Calculated properties

clean (100) surface of TiN, reaction [C6H5N]H* + AlHMe2 → [C6H5N]AlHMe* + CH4 (AlHMe2 = hydridodimethylaluminium) at a full inhibitor layer of aniline (bound by aniline → C6H6N* + ½ H2; 4.5 per nm²), 1.78 nm² of surface per supercell | r²SCAN+rVV10 | QTAIM charge of the reacting N atom at the transition state: -1.55 e | QTAIM charge of the reacting H atom at the transition state: 0.35 e | QTAIM charge of the reacting Al atom at the transition state: 2.44 e | QTAIM charge of the reacting C atom at the transition state: -0.53 e
low-cristobalite SiO<sub>2</sub>(101) carrying 4.9 surface-bound NH<sub>2</sub> species per nm², reaction N-H* + HfCp(NMe2)3 → N-Hf(NMe2)3* + CpH (HfCp(NMe2)3 = (cyclopentadienyl)tris(dimethylamido)hafnium), 1.63 nm² of surface per supercell | r²SCAN+rVV10 (remark: the slab has a lower form; the surface is metastable, as it has a lower form) | QTAIM charge of the reacting N atom at the transition state: -1.76 e | QTAIM charge of the reacting H atom at the transition state: 0.30 e | QTAIM charge of the reacting Hf atom at the transition state: 2.43 e